DFT results

Calculations on the point defect O_F in cubic calcium difluoride (12.5% O) with DFT (PBEsol) (remark: doubtful: the cell's symmetry or starting geometry may have kept it from a lower structure) yield a theoretical widest gap in the density of states around E_F of 5.693 eV and a theoretical HOMO-LUMO gap of 0.000 eV. In the lab, undoped CaF2 (fluorite, Fm-3m) shows a band gap of 12.0 eV.

Calculations on Nb2Co2GaSb in No. 122 with DFT (PBEsol) yield a bulk elastic modulus of 180 GPa.

Calculations on the (100) surface of avogadrite (KBF4) in Pnma (8.6 Å film) with PET-MAD-S 1.6+D3(BJ) (machine-learned potential) yield a surface formation energy of 0.34 J m-2.

Calculations on the point defect Cu_Ge in Zr3GeO8 in No. 121 (1 in 4) with r2SCAN meta-GGA yield a total magnetization of the cell of 3 μB and a highest spin magnetic moment among all atomic sites of 1.083 μB.

Calculations on a neutral Se vacancy (next to 6 Mg) in Mg2Pb5S5Se2 in Cm (42-atom cell, from the pure elements) with HSE06 hybrid DFT (remark: doubtful: it includes the strain energy of another functional's geometry) yield a formation enthalpy of 3.12 eV.

Calculations on BaCdOPo(11-20) in No. 186 (8.9 Å film) with r2SCAN meta-GGA yield a surface formation energy of 0.30 J m-2.

With r2SCAN+SOC, we obtain for the (100) surface of SrMg2In6 in Immm (8.9 Å film) a DOS near E_F (about ±0.2 eV) of 0.420 states/eV per atom.

Calculations on Y2PTe in No. 160 with DFT (PBEsol) yield a bulk elastic modulus of 79 GPa.

With HSE06 hybrid DFT, we obtain for Pb substituting for Sb (site 3 of 3) in La4Ni3Sb8 in Fmm2 (1 in 16) a DOS near E_F (about ±0.4 eV) of 0.386 states/eV per atom.

Calculations on LiTlSe2 in No. 122 with sX-LDA yield a theoretical widest gap in the density of states around E_F of 1.340 eV and a theoretical HOMO-LUMO gap of 1.340 eV.

Calculations on ordered Cd0.25Zn0.75Te(010) in No. 8 (10.9 Å film) with HISS+SOC yield a theoretical min. direct gap of 2.533 eV.

Calculations on a neutral Al vacancy (next to 4 S) in AlPS2Se2 in P222 (24-atom cell, from the pure elements) with rVV10 yield a formation enthalpy of 4.60 eV.

With r2SCAN meta-GGA, we obtain for the (010) surface of FePdSb4 in P21/c (12.7 Å film) a nearest-neighbor distance averaged over all atoms of 2.533 Å, an extent of the slab's atomic coordinates along the surface normal of 10.45 Å and a minimum atomic pair distance r_min of 2.410 Å.

Calculations on Rb substituting for Ba in BaTeSe2 in P4mm (1 in 8) with DFT (PBEsol) yield a DOS near E_F (about ±0.4 eV) of 0.269 states/eV per atom.

With EAM (force field), we obtain for TiAg4(100) in No. 87 (9.6 Å film) a surface formation energy of 1.23 J m-2.

Calculations on Pb6Sn6S8TeSe3 in No. 8 with r2SCAN meta-GGA (remark: doubtful: it includes the strain energy of another functional's geometry) yield a heat of formation of -0.51 eV per atom.

Calculations on the (110) surface of K2LiGaAs2 in Cmce (4.8 Å film) with HSE06 hybrid DFT yield an electron affinity of 1.83 eV.

Calculations on Pb substituting for Al (8-fold site) in HfNi4Al3 in R-3m (1 in 12) with r2SCAN meta-GGA yield a substitution energy of 2.76 eV.

Calculations on UAl3 in Pm-3m with DFT (PBEsol) (remark: not the ground state) yield a DOS near E_F (about ±0.4 eV) of 1.577 states/eV per atom, a spin polarization around the Fermi energy of 45.37 % and a highest spin magnetic moment among all atomic sites of 1.732 μB.

With BLYP, we obtain for Hf4Pt2NiPdGe4 in No. 8 (remark: doubtful) a conduction-band effective mass of 1.11 mₑ.

Calculations on the point defect Hg_Cd[0] in CdHgSSe in No. 31 (32-atom cell, from the pure elements) with r2SCAN+D3(BJ)-ATM (remark: doubtful: it includes the strain energy of another functional's geometry) yield a formation enthalpy of 1.05 eV.

Calculations on Se substituting for As (site 4 of 4) in In2Ga3AlAs6 in Pmm2 (1 in 12) with WC yield a theoretical HOMO-LUMO gap of 0.000 eV.

Calculations on the point defect Cd_Pd in TiPd2 in No. 139 (1 in 18) with HSE06 hybrid DFT yield a DOS near E_F (about ±0.4 eV) of 0.396 states/eV per atom.

With HSE06 hybrid DFT, we obtain for HfAuAg(110) in No. 123 (9.9 Å film) a theoretical band gap of 0.00 eV.